{"formula": "CuCd₂GaS₄", "sg": "I4̄2m, No. 121", "xc": "DFT (r2SCAN)", "formation energy per atom [eV per atom]": -0.73}
{"formula": "ordered Hf₀.₅Zr₀.₂₅Ti₀.₂₅Se₂", "sg": "C2/m, No. 12", "xc": "BEEF-vdW", "remark": "doubtful: it includes the strain energy of another functional's geometry", "formation energy per atom [eV per atom]": -1.25}
{"formula": "ordered TiTa₀.₅Nb₀.₅RuAl₅", "sg": "I4/mmm, No. 139", "xc": "hybrid DFT (HSE06)", "formation energy per atom [eV per atom]": -0.38}
{"formula": "CuAgIn₂Sb₂S₈", "sg": "Imm2, No. 44", "xc": "hybrid DFT (HSE06)", "formation energy per atom [eV per atom]": -0.35}
{"formula": "Ir5Rh2Co7", "sg": "P3m1", "xc": "MACE-MPA-0 (machine-learned potential)", "formation energy per atom [eV per atom]": 0.05}
{"formula": "Zr₂Ti₂BiSb", "sg": "I4mm, No. 107", "xc": "DFT (LDA)", "remark": "doubtful: it includes the strain energy of another functional's geometry", "formation energy per atom [eV per atom]": -0.50}
{"formula": "Ta₆W₅Co", "sg": "Immm, No. 71", "xc": "r²SCAN+rVV10", "formation energy per atom [eV per atom]": -0.07}
{"formula": "Ti₂PSe₂", "sg": "R3̄m, No. 166", "case": "sheet, layer number N = 1", "xc": "r²SCAN+D3(BJ)", "formation energy per atom [eV per atom]": -1.24}
{"formula": "Pd₅Te", "sg": "C2/m, No. 12", "xc": "optB86b-vdW", "remark": "doubtful: it includes the strain energy of another functional's geometry", "formation energy per atom [eV per atom]": -0.19}
{"formula": "Ba6Sn3AlIn2", "sg": "Cm", "xc": "vdW-DF", "remark": "doubtful: it includes the strain energy of another functional's geometry", "formation energy per atom [eV per atom]": -0.39}
{"formula": "Ba₂LiAg₃In₂Ge₂", "sg": "Pmm2, No. 25", "xc": "SCAN", "remark": "doubtful: it includes the strain energy of another functional's geometry", "formation energy per atom [eV per atom]": -0.37}
{"formula": "BaMgCdPAs", "sg": "Cmc2₁, No. 36", "xc": "DFT (r2SCAN)", "formation energy per atom [eV per atom]": -0.86}
{"formula": "Ti₄Ta₃CrN₆", "sg": "C2/m, No. 12", "xc": "PET-OMat-S (machine-learned potential)", "formation energy per atom [eV per atom]": -1.28}
{"formula": "Rb₂HOCl", "sg": "P2₁/m, No. 11", "xc": "hybrid DFT (HSE06)", "formation energy per atom [eV per atom]": -1.62}
{"formula": "Y₄BiTe₃", "sg": "Cmmm, No. 65", "xc": "PET-MAD-S 1.6 (machine-learned potential)", "formation energy per atom [eV per atom]": -1.44}
{"formula": "Ni₄Mn₃Fe", "sg": "I4/mmm, No. 139", "xc": "mBEEF", "remark": "doubtful: it includes the strain energy of another functional's geometry", "formation energy per atom [eV per atom]": -0.17}